## Fe2CoPd3 in P4/mmm, (110) surface, 3.7 Å film
DFT (PBEsol) results
work function: 4.82 eV

## (010)-oriented ScSeTe surface in Cmcm, 7.2 Å thick film
hybrid DFT (HSE06) results
work function: 6.29 eV